Calculated properties

Q: What does DFT-PBEsol give for monoclinic SrC2N2Se2 in C2/c, #15 (remark: doubtful)?
A: The conduction-band effective mass is 1.49 m_0.

Task: estimate the DFT-PBEsol result for orthorhombic ordered Ga0.5Al0.5Sb0.25As0.75 in Fmm2, #42 (+1.8% shear, axes [001] and [010]).
Answer: conduction-band effective mass 0.13 m_0

Task: estimate the revPBE result for trigonal Al3Sc2BN6 in P3m1, #156.
Answer: conduction-band effective mass 2.02 m_0

Task: estimate the DFT-PBE result for MgAgAs-type NiLuSb (remark: doubtful: the gap is so narrow that the bands may be inverted).
Answer: conduction-band effective mass 0.70 m_0